First-principles data

An O atom (bonded to 1 In and 2 Ga at 1.83 to 2.06 Å) in amorphous indium gallium zinc oxide with an atomic ratio of In:Ga:Zn = 2:3:1 (pristine, quenched model 3) was studied in DFT-r2SCAN (remark: such values missed their lab check; a learned potential made the glass), where its ¹⁷O quadrupolar coupling constant C_Q equals 5.20 MHz and its electric field gradient asymmetry parameter equals 0.49.
Within HSE06 on r2SCAN geometries, an O atom (bonded to 3 Ga and 1 Zn at 1.88 to 2.49 Å) in amorphous indium gallium zinc oxide with an atomic ratio of In:Ga:Zn = 1:4:1 (pristine, quenched model 3) (remark: such values missed their lab check; a learned potential made the glass) is found to have a ¹⁷O quadrupolar coupling constant C_Q of 5.75 MHz.
An O atom (bonded to 3 In and 1 Zn; 2.97 Å from the defect) at interstitial H (charge -1; as a hydroxyl; nearest metals In at 2.4 Å, In at 2.7 Å, In at 2.7 Å, In at 2.8 Å and Zn at 2.8 Å) in amorphous oxide of In and Zn in the atomic ratio 2:1 was studied in DFT-r2SCAN (remark: such values missed their lab check; a learned potential made the glass; the structure isn't a minimum in HSE06; it may ionize in a larger cell; metals trap two of the electrons, and in HSE06 such forms are almost never as stable as charge +1), where its ¹⁷O quadrupolar coupling constant C_Q equals -1.83 MHz and its electric field gradient asymmetry parameter equals 0.66.
An O atom (bonded to 3 Ga; 3.08 Å from the defect) at an O vacancy holding one H (charge -1; as H on metal; the missing O was bonded to 3 Ga; nearest metals Ga at 1.9 Å, Ga at 2.1 Å, Ga at 2.4 Å, Ga at 2.7 Å and Ga at 3.4 Å) in amorphous oxide of In and Ga in the atomic ratio 1:2 was studied in HSE06 on r2SCAN geometries (remark: such values missed their lab check; a learned potential made the glass; it may ionize in a larger cell; metals trap two of the electrons, and in HSE06 such forms are almost never as stable as charge +1), where its ¹⁷O quadrupolar coupling constant C_Q equals 5.19 MHz.
An O atom (bonded to 3 In and 1 Zn; 2.63 Å from the defect) at an O vacancy with one H 3.4 Å away (charge -1; as H on metal; the missing O was bonded to 3 In and 1 Zn; the metals nearest to the vacant site are In at 1.7 Å, In at 2.0 Å, In at 2.4 Å, In at 2.5 Å and Zn at 3.7 Å) in amorphous In-Zn oxide (In:Zn = 5:1) was studied in DFT-r2SCAN (remark: such values missed their lab check; a learned potential made the glass; the structure isn't a minimum in HSE06; it may ionize in a larger cell; metals trap two of the electrons, and in HSE06 such forms are almost never as stable as charge +1), where its ¹⁷O quadrupolar coupling constant C_Q equals 2.87 MHz and its electric field gradient asymmetry parameter equals 0.21.
Within HSE06 on r2SCAN geometries, an O atom (bonded to 2 Ga and 1 Zn; 2.68 Å from the defect) at interstitial H (charge -1; as a hydroxyl; nearest metals Ga at 2.4 Å, Ga at 2.6 Å, Zn at 2.6 Å, Ga at 2.7 Å and Zn at 2.9 Å) in amorphous oxide of Ga and Zn in the atomic ratio 5:1 (remark: such values missed their lab check; a learned potential made the glass; metals trap two of the electrons; includes a lasting rearrangement of the glass; the sign means little, as η is near 1) is found to have a ¹⁷O quadrupolar coupling constant C_Q of 5.05 MHz.
An O atom (bonded to 1 Ga and 2 Zn; 3.68 Å from the defect) at interstitial H (charge -1; as a hydroxyl; nearest metals Zn at 2.4 Å, Zn at 2.4 Å, Zn at 2.5 Å, Zn at 2.6 Å and Ga at 2.7 Å) in amorphous oxide of Ga and Zn in the atomic ratio 1:1 was studied in HSE06 on r2SCAN geometries (remark: such values missed their lab check; a learned potential made the glass; metals trap two of the electrons; includes a lasting rearrangement of the glass), where its ¹⁷O quadrupolar coupling constant C_Q equals 4.24 MHz.
Within DFT-r2SCAN, an O atom (bonded to 3 In and 1 Ga; 3.13 Å from the defect) at an O vacancy (charge 0; the missing O was bonded to 2 In and 1 Ga; nearest metals In at 1.6 Å, Ga at 1.7 Å, In at 2.6 Å, In at 3.3 Å and In at 3.6 Å) in amorphous In-Ga oxide (In:Ga = 2:1) (remark: such values missed their lab check; a learned potential made the glass) is found to have a ¹⁷O quadrupolar coupling constant C_Q of 2.34 MHz and an electric field gradient asymmetry parameter of 0.65.
An O atom (bonded to 2 Ga and 1 Zn at 1.85 to 2.12 Å) in amorphous In-Ga-Zn oxide (In:Ga:Zn = 3:2:1) (defect-free, quenched sample 3) was studied in HSE06 on r2SCAN geometries (remark: such values missed their lab check; a learned potential made the glass; the sign means little, as η is near 1), where its ¹⁷O quadrupolar coupling constant C_Q equals -5.36 MHz.
Within HSE06 on r2SCAN geometries, an O atom (bonded to 2 In and 1 Ga at 1.85 to 2.27 Å) in amorphous oxide of In and Ga in the atomic ratio 1:5 (pristine, quenched model 3) (remark: such values missed their lab check; a learned potential made the glass) is found to have a ¹⁷O quadrupolar coupling constant C_Q of 5.04 MHz.